First-principles data

When UFe4Al8 (I4/mmm) is calculated with r2SCAN, the heat of formation is -0.31 eV per atom.